Computed values

We ran hybrid DFT (HSE06) on an Au interstitial (Au_i) in macedonite (O3PbTi) (remark: this charge state isn't settled) and found that its distance from the Au atom to its nearest neighbour, O (charge +3) is 1.97 Å and its distance from the Au atom to its nearest neighbour, O (charge +1) is 2.06 Å. We ran r2SCAN+rVV10 on an m-Hf0.5Zr0.5O2 (101) slab in vacuum (P21/c, 3 cation layers) (alternating Hf/Zr atomic layers, clean surfaces) (remark: not checked against measurements; the film left that phase as it relaxed, and what it became depends on the search) and found that its spacing between cation layers 2 and 3 (counted from the face with the higher vacuum level) is 1.075 Å. We ran HSE06+D3(BJ) on an O vacancy with added F near the interface of amorphous Al2O3 on SnO(001) (1.1 Å into the amorphous Al2O3 from interface 1) (remark: one site in one model; shallow levels aren't counted) and found that its stable charge across the gap of SnO is 1 e. We ran HSE06-D3(BJ) on r2SCAN+rVV10 geometries on a bilayer of GaSe-type GaInS2 (S-Ga-In-S from the bottom) on SnSe2 in AbC CbbC stacking (atomic planes listed from the bottom, A/B/C for anions, layers strained to share one in-plane unit cell) (remark: not checked against measurements) and found that its electrostatic potential step (vacuum above minus below) is -313.3 mV.